Relaxed structures from a DFT study of interstitial C at the Σ11 (113)[1-10] symmetric tilt grain boundary in fluorite CoSi2

They can include metastable forms and reference structures, such as a clean host or a free molecule. Learned potentials proposed many of the starting structures, and made any amorphous part.

A slab (1 C, 60 Co and 120 Si atoms, net moment 1.2 μB), relaxed in r2SCAN with the first 26 atoms held:
181
Lattice="9.3966 6.233 0 -5.638 6.233 0 0 0 36.9" pbc="T T F"
Si 1.898 6.158 16.86
Si 3.777 12.391 16.86
Si -1.894 6.297 16.988
Si 5.623 6.297 16.988
Co -0.006 2.196 17.152
Co 1.874 8.429 17.152
Si -3.769 4.502 17.34
Si 3.748 4.502 17.34
Si -0.004 4.662 17.339
Si 1.875 10.895 17.339
Co -3.834 6.801 18.39
Co 3.683 6.801 18.39
Co 0.057 6.857 18.439
Co 7.574 6.857 18.439
Si -1.757 2.994 18.504
Si 1.75 2.966 18.503
Si 0.123 9.226 18.504
Si 3.63 9.199 18.503
Si -3.775 4.689 19.567
Si 3.742 4.689 19.567
Si 0.009 4.753 19.599
Si 1.889 10.986 19.599
Si -1.894 6.41 19.857
Si 5.624 6.41 19.857
Si 0.006 0.122 19.954
Si 1.886 6.355 19.954
Si -0.102 3.634 6.318
Si 1.925 9.698 6.501
Co -0.267 5.83 6.854
Si 1.806 2.082 7.11
Si 0.22 8.091 7.067
Si 3.762 8.372 7.112
Si -1.893 2.218 7.161
C 7.608 5.238 7.293
Si 1.65 6.191 7.845
Si 6.042 6.126 7.883
Si -2.106 5.96 8.018
Si 3.577 12.332 8.026
Co -1.851 8.225 8.058
Co -0.015 2.132 8.319
Co 3.835 6.413 8.319
Co 5.637 8.336 8.271
Co 2.006 8.346 8.543
Si 3.786 4.182 8.564
Si -3.849 4.408 8.696
Si -0.046 4.483 8.725
Si 1.887 10.539 9
Si 1.917 2.705 9.538
Si -0.031 8.899 9.512
Si -1.89 2.71 9.632
Si 3.842 8.952 9.686
Co 1.993 5.024 9.809
Co 5.536 5.013 9.851
Co -1.915 4.956 10.007
Co 3.763 11.235 10.02
Si -1.897 7.251 10.277
Si -0.013 1.047 10.376
Si 5.634 7.264 10.385
Si 1.902 7.24 10.475
Si 0.026 5.561 11.087
Si -3.758 5.572 11.201
Si 3.756 5.587 11.19
Si 7.472 5.582 11.157
Co 1.896 1.626 11.55
Co -0.038 7.827 11.551
Co 7.506 7.819 11.608
Co 3.785 7.842 11.685
Si 1.901 3.902 11.901
Si 5.607 3.878 11.926
Si -1.901 3.86 12.006
Si 3.772 10.111 12.03
Si 0.01 2.161 12.783
Si -1.884 8.396 12.805
Si 1.849 8.396 12.805
Si 5.656 8.405 12.856
Co 0.019 4.47 13.086
Co 1.845 10.698 13.119
Co -3.757 4.462 13.212
Co 3.751 4.451 13.169
Si -3.762 6.734 13.582
Si -0.004 6.723 13.587
Si 7.521 6.718 13.623
Si 3.753 6.71 13.65
Si -1.853 5.032 14.344
Si 1.867 5.025 14.337
Si 5.631 5.024 14.353
Si 3.732 11.266 14.351
Co 0.003 1.052 14.869
Co -1.88 7.265 14.872
Co 1.862 7.274 14.874
Co 5.643 7.257 14.897
Si -0.002 3.36 15.049
Si 3.758 3.313 15.128
Si 1.862 9.586 15.065
Si 5.642 9.542 15.153
Si 1.947 1.594 16.052
Si -0.085 7.848 16.072
Si 3.821 7.829 16.057
Si 7.441 7.852 16.079
Co -1.852 3.933 16.396
Co 1.845 3.878 16.382
Co 5.658 3.926 16.401
Co 3.723 10.114 16.385
Co 1.869 4.016 20.518
Co -1.876 4.079 20.499
Co 5.64 4.078 20.499
Co 3.748 10.249 20.518
Si 1.879 1.738 20.759
Si -0.006 8 20.757
Si 3.758 7.971 20.759
Si 7.511 8 20.758
Si -0.013 3.453 21.745
Si 3.764 3.459 21.744
Si 1.866 9.687 21.746
Si 5.643 9.692 21.744
Co -0.004 1.18 21.95
Co -1.881 7.415 21.93
Co 1.876 7.413 21.95
Co 5.636 7.415 21.931
Si -1.888 5.171 22.521
Si 1.877 5.164 22.509
Si 5.63 5.171 22.52
Si 3.756 11.397 22.509
Si -3.758 6.848 23.203
Si 3.76 6.849 23.203
Si -0.007 6.861 23.22
Si 7.511 6.861 23.22
Co -3.765 4.593 23.724
Co -0.001 4.601 23.704
Co 3.752 4.594 23.724
Co 1.878 10.835 23.704
Si -0.01 2.302 24.013
Si -1.891 8.521 24.03
Si 1.869 8.535 24.013
Si 5.626 8.521 24.029
Si -1.874 4.027 24.89
Si 1.869 4.009 24.887
Si 5.643 4.027 24.889
Si 3.748 10.242 24.887
Co 1.843 1.704 25.224
Co 3.723 7.937 25.224
Co 0.012 7.976 25.238
Co 7.529 7.976 25.238
Si -3.77 5.705 25.711
Si 0.033 5.728 25.675
Si 3.747 5.705 25.711
Si 7.55 5.728 25.675
Si -1.886 7.407 26.418
Si 5.631 7.407 26.417
Si -0.024 1.167 26.505
Si 1.855 7.4 26.505
Co 1.842 5.125 26.947
Co -1.815 5.177 26.904
Co 5.702 5.177 26.904
Co 3.721 11.358 26.946
Si 1.808 2.824 27.175
Si -1.876 2.875 27.232
Si 0.003 9.108 27.232
Si 3.687 9.057 27.175
Si -3.681 4.612 28.012
Si 3.836 4.612 28.012
Si -0.068 4.551 28.167
Si 1.812 10.784 28.167
Co -1.944 8.599 28.337
Co 5.573 8.599 28.337
Co -0.043 2.299 28.575
Co 1.836 8.532 28.575
Si 0.01 0.06 28.933
Si -1.862 6.331 28.938
Si 1.89 6.293 28.933
Si 5.655 6.331 28.938
Co 1.912 3.967 29.23
Co 3.792 10.2 29.229
Si 1.911 1.694 29.65
Si 3.79 7.927 29.65
Si -0.124 8.046 29.569
Si 7.393 8.046 29.569
Co -3.762 5.687 29.964
Co 3.756 5.687 29.964
Si 3.922 3.505 30.415
Si 5.802 9.738 30.415

A slab (60 Co and 120 Si atoms, net moment 1.2 μB), relaxed in r2SCAN with the first 26 atoms held:
180
Lattice="9.3966 6.233 0 -5.638 6.233 0 0 0 36.9" pbc="T T F"
Si 1.898 6.158 16.86
Si 3.777 12.391 16.86
Si -1.894 6.297 16.988
Si 5.623 6.297 16.988
Co -0.006 2.196 17.152
Co 1.874 8.429 17.152
Si -3.769 4.502 17.34
Si 3.748 4.502 17.34
Si -0.004 4.662 17.339
Si 1.875 10.895 17.339
Co -3.834 6.801 18.39
Co 3.683 6.801 18.39
Co 0.057 6.857 18.439
Co 7.574 6.857 18.439
Si -1.757 2.994 18.504
Si 1.75 2.966 18.503
Si 0.123 9.226 18.504
Si 3.63 9.199 18.503
Si -3.775 4.689 19.567
Si 3.742 4.689 19.567
Si 0.009 4.753 19.599
Si 1.889 10.986 19.599
Si -1.894 6.41 19.857
Si 5.624 6.41 19.857
Si 0.006 0.122 19.954
Si 1.886 6.355 19.954
Si -0.181 3.351 6.395
Si 1.789 9.531 6.402
Co -0.154 5.578 6.78
Si 0.124 7.89 7.136
Si 3.71 8.326 7.089
Si 1.782 1.919 7.175
Si 7.487 8.052 7.257
Si 1.675 6.136 7.857
Si 6.004 6.207 7.897
Si -1.951 6.019 7.992
Si -5.533 6.174 8.116
Co -1.901 8.283 8.168
Co 5.537 8.407 8.349
Co 3.82 6.438 8.399
Co -0.023 2.138 8.454
Co 1.945 8.327 8.54
Si 3.754 4.218 8.586
Si -3.77 4.411 8.708
Si -0.008 4.43 8.743
Si 1.907 10.621 8.659
Si -0.032 8.919 9.531
Si -1.934 2.71 9.629
Si 1.907 2.725 9.576
Si 3.758 8.944 9.713
Co 5.59 5.041 9.801
Co 1.985 5.037 9.862
Co -1.893 4.967 9.977
Co 3.735 11.21 9.966
Si -1.886 7.257 10.296
Si -0.015 1.016 10.437
Si 5.611 7.284 10.393
Si 1.888 7.257 10.482
Si 0.027 5.574 11.094
Si 7.472 5.565 11.115
Si -3.768 5.56 11.172
Si 3.784 5.581 11.162
Co 1.895 1.606 11.577
Co -0.044 7.836 11.575
Co 7.493 7.81 11.618
Co 3.777 7.825 11.709
Si 1.906 3.89 11.921
Si 5.617 3.886 11.892
Si -1.9 3.858 11.992
Si 3.764 10.106 12.002
Si 0.002 2.156 12.794
Si -1.889 8.395 12.814
Si 1.847 8.393 12.815
Si 5.652 8.399 12.86
Co 0.015 4.464 13.088
Co 1.848 10.699 13.102
Co -3.763 4.46 13.186
Co 3.769 4.454 13.154
Si -3.761 6.726 13.598
Si -0.007 6.718 13.591
Si 7.518 6.712 13.625
Si 3.751 6.703 13.666
Si -1.863 5.03 14.339
Si 1.872 5.024 14.328
Si 5.638 5.026 14.349
Si 3.733 11.263 14.341
Co -0.001 1.048 14.872
Co -1.88 7.264 14.879
Co 1.857 7.273 14.882
Co 5.643 7.259 14.902
Si 3.763 3.315 15.123
Si -0.005 3.359 15.052
Si 5.642 9.549 15.144
Si 1.863 9.589 15.06
Si 1.946 1.594 16.055
Si -0.087 7.85 16.079
Si 3.821 7.83 16.061
Si 7.441 7.853 16.081
Co -1.853 3.934 16.394
Co 1.846 3.881 16.375
Co 5.66 3.928 16.399
Co 3.723 10.115 16.38
Co 1.868 4.016 20.517
Co -1.876 4.079 20.498
Co 5.641 4.078 20.499
Co 3.748 10.249 20.518
Si 1.879 1.738 20.76
Si -0.006 8 20.758
Si 3.758 7.971 20.76
Si 7.511 8 20.759
Si -0.013 3.453 21.745
Si 3.764 3.459 21.744
Si 1.866 9.686 21.745
Si 5.643 9.692 21.744
Co -0.004 1.18 21.95
Co -1.881 7.415 21.93
Co 1.876 7.413 21.95
Co 5.636 7.415 21.931
Si -1.887 5.171 22.52
Si 1.877 5.164 22.509
Si 5.63 5.171 22.52
Si 3.756 11.397 22.509
Si -3.757 6.848 23.203
Si 3.76 6.848 23.203
Si -0.006 6.861 23.221
Si 7.511 6.861 23.221
Co -3.765 4.593 23.724
Co -0.001 4.601 23.704
Co 3.752 4.593 23.724
Co 1.878 10.834 23.704
Si -0.01 2.302 24.013
Si -1.891 8.521 24.03
Si 1.869 8.535 24.013
Si 5.626 8.521 24.03
Si -1.874 4.028 24.89
Si 1.869 4.009 24.887
Si 5.643 4.027 24.89
Si 3.748 10.242 24.887
Co 1.844 1.705 25.224
Co 3.723 7.938 25.224
Co 0.012 7.976 25.238
Co 7.529 7.976 25.238
Si -3.77 5.705 25.711
Si 0.033 5.728 25.675
Si 3.747 5.705 25.711
Si 7.55 5.729 25.675
Si -1.886 7.408 26.418
Si 5.631 7.407 26.418
Si -0.024 1.167 26.505
Si 1.855 7.4 26.505
Co 1.842 5.126 26.946
Co -1.815 5.177 26.904
Co 5.702 5.177 26.904
Co 3.721 11.359 26.946
Si 1.808 2.824 27.175
Si -1.876 2.875 27.232
Si 0.004 9.108 27.232
Si 3.687 9.057 27.176
Si -3.681 4.613 28.012
Si 3.836 4.613 28.012
Si -0.068 4.551 28.167
Si 1.812 10.784 28.167
Co -1.944 8.599 28.337
Co 5.573 8.599 28.337
Co -0.043 2.299 28.575
Co 1.836 8.532 28.575
Si 0.01 0.06 28.933
Si -1.862 6.331 28.938
Si 1.89 6.294 28.933
Si 5.655 6.331 28.938
Co 1.912 3.967 29.229
Co 3.792 10.201 29.229
Si 1.911 1.695 29.65
Si 3.79 7.928 29.65
Si -0.124 8.047 29.569
Si 7.393 8.047 29.569
Co -3.761 5.687 29.964
Co 3.756 5.688 29.964
Si 3.922 3.505 30.415
Si 5.802 9.738 30.415

A slab (1 C, 60 Co and 120 Si atoms), relaxed in r2SCAN with the first 26 atoms held:
181
Lattice="9.3966 6.233 0 -5.638 6.233 0 0 0 36.9" pbc="T T F"
Si 1.898 6.158 16.86
Si 3.777 12.391 16.86
Si -1.894 6.297 16.988
Si 5.623 6.297 16.988
Co -0.006 2.196 17.152
Co 1.874 8.429 17.152
Si -3.769 4.502 17.34
Si 3.748 4.502 17.34
Si -0.004 4.662 17.339
Si 1.875 10.895 17.339
Co -3.834 6.801 18.39
Co 3.683 6.801 18.39
Co 0.057 6.857 18.439
Co 7.574 6.857 18.439
Si -1.757 2.994 18.504
Si 1.75 2.966 18.503
Si 0.123 9.226 18.504
Si 3.63 9.199 18.503
Si -3.775 4.689 19.567
Si 3.742 4.689 19.567
Si 0.009 4.753 19.599
Si 1.889 10.986 19.599
Si -1.894 6.41 19.857
Si 5.624 6.41 19.857
Si 0.006 0.122 19.954
Si 1.886 6.355 19.954
Si -0.102 3.633 6.318
Si 1.925 9.697 6.5
Co -0.265 5.83 6.853
Si 1.807 2.083 7.11
Si 0.221 8.091 7.067
Si 3.764 8.372 7.113
Si -1.892 2.216 7.161
C 7.608 5.237 7.292
Si 1.65 6.191 7.847
Si 6.043 6.125 7.885
Si -2.105 5.959 8.018
Si 3.577 12.332 8.027
Co -1.851 8.225 8.058
Co -0.014 2.13 8.319
Co 3.835 6.412 8.321
Co 5.638 8.335 8.271
Co 2.007 8.347 8.542
Si 3.786 4.182 8.567
Si -3.848 4.408 8.696
Si -0.046 4.482 8.725
Si 1.888 10.539 8.999
Si 1.917 2.704 9.538
Si -0.03 8.899 9.512
Si -1.89 2.709 9.632
Si 3.843 8.951 9.686
Co 1.993 5.023 9.809
Co 5.537 5.012 9.851
Co -1.914 4.956 10.008
Co 3.764 11.235 10.019
Si -1.896 7.25 10.278
Si -0.013 1.047 10.376
Si 5.635 7.263 10.386
Si 1.903 7.239 10.475
Si 0.026 5.561 11.088
Si -3.758 5.572 11.201
Si 3.756 5.587 11.189
Si 7.473 5.581 11.157
Co 1.897 1.625 11.55
Co -0.038 7.827 11.551
Co 7.507 7.819 11.608
Co 3.785 7.842 11.685
Si 1.901 3.901 11.902
Si 5.607 3.877 11.926
Si -1.901 3.86 12.006
Si 3.772 10.111 12.03
Si 0.011 2.16 12.783
Si -1.883 8.395 12.805
Si 1.849 8.396 12.805
Si 5.657 8.404 12.856
Co 0.02 4.47 13.086
Co 1.846 10.697 13.118
Co -3.757 4.462 13.212
Co 3.752 4.45 13.169
Si -3.762 6.734 13.583
Si -0.004 6.722 13.587
Si 7.521 6.718 13.623
Si 3.753 6.709 13.65
Si -1.853 5.032 14.344
Si 1.868 5.025 14.337
Si 5.631 5.024 14.352
Si 3.732 11.266 14.351
Co 0.003 1.051 14.869
Co -1.88 7.265 14.872
Co 1.862 7.274 14.874
Co 5.643 7.257 14.896
Si -0.002 3.36 15.049
Si 3.758 3.312 15.129
Si 1.862 9.586 15.065
Si 5.642 9.542 15.153
Si 1.948 1.594 16.052
Si -0.084 7.848 16.072
Si 3.821 7.829 16.057
Si 7.441 7.851 16.079
Co -1.852 3.932 16.396
Co 1.845 3.878 16.382
Co 5.658 3.926 16.401
Co 3.723 10.114 16.385
Co 1.869 4.016 20.518
Co -1.876 4.079 20.499
Co 5.64 4.078 20.499
Co 3.748 10.249 20.518
Si 1.879 1.738 20.758
Si -0.006 7.999 20.757
Si 3.758 7.971 20.759
Si 7.511 8 20.758
Si -0.013 3.453 21.745
Si 3.764 3.459 21.744
Si 1.866 9.686 21.745
Si 5.644 9.692 21.744
Co -0.004 1.18 21.95
Co -1.882 7.415 21.93
Co 5.636 7.415 21.931
Co 1.876 7.413 21.95
Si -1.888 5.171 22.521
Si 1.877 5.163 22.509
Si 5.63 5.171 22.52
Si 3.756 11.396 22.509
Si -3.758 6.848 23.203
Si 3.76 6.848 23.203
Si -0.007 6.861 23.22
Si 7.51 6.861 23.22
Co -3.765 4.593 23.724
Co -0.002 4.601 23.704
Co 3.752 4.594 23.724
Co 1.878 10.835 23.704
Si -0.01 2.301 24.013
Si -1.892 8.521 24.03
Si 1.869 8.535 24.013
Si 5.626 8.521 24.029
Si -1.875 4.027 24.891
Si 1.869 4.009 24.887
Si 5.643 4.027 24.89
Si 3.748 10.242 24.886
Co 1.843 1.704 25.224
Co 3.723 7.937 25.224
Co 0.011 7.975 25.238
Co 7.529 7.976 25.238
Si -3.77 5.705 25.711
Si 0.033 5.728 25.675
Si 3.747 5.704 25.712
Si 7.55 5.728 25.675
Si -1.886 7.407 26.418
Si 5.631 7.407 26.417
Si -0.024 1.166 26.504
Si 1.855 7.399 26.504
Co 1.842 5.125 26.945
Co -1.815 5.177 26.905
Co 5.702 5.176 26.905
Co 3.722 11.358 26.945
Si 1.807 2.823 27.176
Si -1.876 2.874 27.232
Si 0.003 9.107 27.232
Si 3.686 9.056 27.176
Si -3.681 4.613 28.015
Si 3.836 4.613 28.016
Si -0.067 4.549 28.166
Si 1.812 10.782 28.166
Co -1.945 8.6 28.336
Co 5.572 8.599 28.336
Co -0.043 2.296 28.575
Co 1.836 8.529 28.575
Si 0.014 0.059 28.932
Si -1.862 6.332 28.939
Si 1.893 6.292 28.932
Si 5.655 6.332 28.939
Co 1.911 3.969 29.231
Co 3.791 10.202 29.23
Si -0.125 8.045 29.568
Si 7.393 8.045 29.567
Si 1.913 1.696 29.656
Si 3.792 7.929 29.656
Co -3.76 5.688 29.97
Co 3.758 5.688 29.97
Si 3.921 3.502 30.417
Si 5.8 9.735 30.416
